* gas-phase DEA pathway of Mo(C2H4)(CO)5 with Mo(C2H4)(CO)4⁻ as the ionic fragment and CO as the neutral fragment: PBE0-D3(BJ)//ωB97X-D3(BJ) (remark: not checked against measurements) thermodynamic threshold energy at 0 K -0.13 eV